At the a learned potential level, glassy Ge$_{32}$Si$_{10}$Te$_{36.5}$Se$_{21.5}$ (at.%) shows a density of 4.686 g/cm³, a number density of 31.487 atoms/nm³ and a mean coordination of 2.874.

According to r2SCAN+rVV10, amorphous Ge24As10Te42Se24 (remark: a learned potential made the glass) has a density of 4.95 g/cm³.

At the r2SCAN+rVV10 level, glassy Sn$_{14}$Ge$_{24}$Te$_{62}$ (at.%) (remark: a learned potential made the glass) shows a density of 5.676 g/cm³, a Young's modulus of 24.204 GPa, a mean coordination of 2.837, a mean bond length of 2.796 Å and a formation energy of -0.014 eV/atom.

According to r2SCAN+rVV10, glassy Si$_{0.52}$B$_{0.48}$O$_{1.509}$N$_{0.168}$ (remark: a learned potential made the glass) has a density of 2.051 g/cm³, a Young's modulus of 44.568 GPa, a mean coordination of the cations of 3.468, a mean bond length of 1.531 Å and a formation energy of -2.542 eV/atom.

At the a learned potential level, glassy Si$_{0.71}$La$_{0.29}$O$_{1.172}$N$_{0.456}$ shows a density of 3.895 g/cm³, a number density of 72.216 atoms/nm³ and a mean coordination of the cations of 4.901.

At the r2SCAN+rVV10 level, glassy Sn$_{13}$As$_{16}$Se$_{71}$ (at.%) (remark: a learned potential made the glass) shows a density of 4.59 g/cm³.

At the r²SCAN level, a-Ni$_{44}$Pt$_{16}$Au$_{15}$P$_{25}$ (at.%) (remark: a learned potential made the glass) shows a density of 11.7 g/cm³.

At the r2SCAN+rVV10 level, glassy Ge$_{11}$Sb$_{43}$Te$_{21}$Se$_{25}$ (at.%) (remark: a learned potential made the glass) shows a density of 5.60 g/cm³.

According to r2SCAN+rVV10, glassy Si$_{0.69}$Y$_{0.31}$O$_{0.738}$N$_{0.738}$ (remark: a learned potential made the glass) has a density of 3.68 g/cm³.

According to r2SCAN+rVV10, glassy Ag$_{20}$Sb$_{23}$Se$_7$S$_{50}$ (at.%) (remark: a learned potential made the glass) has a density of 4.90 g/cm³.

According to r2SCAN+rVV10, glassy Hf$_{0.59}$Al$_{0.41}$O$_{1.218}$N$_{0.385}$ (remark: a learned potential made the glass) has a density of 7.582 g/cm³, a Young's modulus of 161.096 GPa, a mean coordination of the cations of 5.432, a mean bond length of 2.026 Å and a formation energy of -3.007 eV/atom.

According to r2SCAN+rVV10, glassy Ge$_{30}$Sb$_8$Te$_{27}$Se$_{35}$ (at.%) (remark: a learned potential made the glass) has a density of 4.947 g/cm³, a Young's modulus of 19.977 GPa, a mean coordination of 2.697, a mean bond length of 2.555 Å and a formation energy of -0.083 eV/atom.

At the r2SCAN+rVV10 level, glassy Si$_{0.82}$Zr$_{0.18}$O$_{0.494}$N$_{1.004}$ (remark: a learned potential made the glass) shows a density of 3.43 g/cm³.

According to r2SCAN+rVV10, glassy Ge$_{30}$As$_{39}$Te$_{31}$ (at.%) (remark: a learned potential made the glass) has a density of 5.19 g/cm³.

According to r2SCAN+rVV10, glassy (SiO$_2$)$_{0.387}$(SrO)$_{0.265}$(TiO$_2$)$_{0.243}$(Al$_2$O$_3$)$_{0.105}$ (remark: a learned potential made the glass) has a density of 3.31 g/cm³.

According to r2SCAN+rVV10, amorphous Si85Y15 oxynitride with 63% N (remark: a learned potential made the glass) has a density of 3.253 g/cm³, a Young's modulus of 171.013 GPa, a mean coordination of the cations of 4.325, a mean bond length of 1.852 Å and a formation energy of -1.855 eV/atom.